r2SCAN+D3(BJ) gives Te substituting for I (3-fold site) in PtPbBi6I12 [R-3] (1 in 24) a substitution energy of 1.14 eV.